formula  symmetry  case  functional  remark  result
SiC  P63mc  wurtzite structure, in tension along [10-10], other stresses relaxed  HSE06 on r2SCAN geometries  the same calculation in r2SCAN missed its lab check  ideal tensile strength (ITS) estimate at the critical strain from r2SCAN 58.2 GPa
amorphous In-Ga-Zn oxide (In:Ga:Zn = 2:3:1)  -  O atom (bonded to 1 In, 2 Ga and 1 Zn; 3.81 Å from the defect) at interstitial H (charge -1; as a hydroxyl; nearest metals Ga at 2.5 Å, In at 2.7 Å, In at 2.8 Å, In at 3.0 Å and Ga at 3.0 Å)  HSE06 on r2SCAN geometries  such values missed their lab check; a learned potential made the glass; it may ionize in a larger cell; metals trap two of the electrons, and in HSE06 such forms are almost never as stable as charge +1  C_Q (e²qQ/h) of ¹⁷O -1.84 MHz